When SmCo₃P₂ (samarium cobalt phosphide) (Pmmn) is calculated with r²SCAN (remark: 4f levels left out), the theoretical E_gap is 0.00 eV.
When Cu2Pd3Se4 (P21/c) is calculated with HSE, the theoretical E_gap is 0.00 eV.
We ran r²SCAN on Sc₅TiAl₆ intermetallic (Immm) and found that its theoretical E_gap is 0.00 eV.
When KNaPdF₆ (potassium sodium palladium fluoride) (P312) is calculated with r²SCAN, the theoretical E_gap is 2.86 eV.